Calculated properties

formula; space group; functional; calculated band gap [eV]; measured
tetragonal PtCs2Br2Cl4; I4/mmm; HSE06 hybrid DFT; 2.62; -
Li2PtTeO6; Pnn2; HSE06 hybrid DFT; 3.49; -
orthorhombic Al2AuMgBa; Imm2; r2SCAN meta-GGA; 0.00; -
tetragonal Zn5AuAg2; I4/mmm; r2SCAN meta-GGA; 0.00; -
monoclinic PuLi4O4; C2/m; HSE06 hybrid DFT; 3.53; -
triclinic Al2HgTe3S; P1; HSE06 hybrid DFT; 2.02; -
C4H10Cl4NbS2; P21; HSE06 hybrid DFT; 1.84; -
tetragonal Cr2Sr2OSe2F2; I4/mmm; HSE06 hybrid DFT; 1.74; -
monoclinic LuSeO3F; P21/m; HSE06 hybrid DFT; 5.41; -
ScRh2Ir; Cmmm; HSE06 hybrid DFT; 0.00; -
monoclinic RhGaNa2O4; P2/m; HSE06 hybrid DFT; 3.38; -
trigonal SnCa2Br6; P-31m; HSE06 hybrid DFT; 3.88; -
Cs2PaNp3O12; P-1; HSE06 hybrid DFT; 3.11; -
monoclinic Sr3P3N7; P2/c; HSE06 hybrid DFT; 4.54; -
monoclinic C4H4BaO6; P21/c; HSE06 hybrid DFT; 6.36; -
rhombohedral Np3PbK2S8; R3m; HSE06 hybrid DFT; 2.25; -
Mn3O2F4; P-1; HSE06 hybrid DFT; 1.49; -
K3SrCe2S6; C2/m; HSE06 hybrid DFT; 0.33; -
trigonal NpCoKCl6; P312; HSE06 hybrid DFT; 2.71; -
Na2HfSi4O11; C2/c; HSE06 hybrid DFT; 6.45; -
orthorhombic MgSiN2; Pna21; GW (G₀W₀@r²SCAN); 6.28; band gap 5.6 eV (X-ray emission and absorption)
monoclinic TaSnYb2O6; C2/m; r2SCAN meta-GGA; 0.00; -
rhombohedral Bi6GeTe10; R-3m; HSE06 hybrid DFT; 0.92; -
double hexagonal close-packed Y; -; r2SCAN meta-GGA; 0.00; Y (α, P63/mmc): band gap 0 eV (a metal, no gap)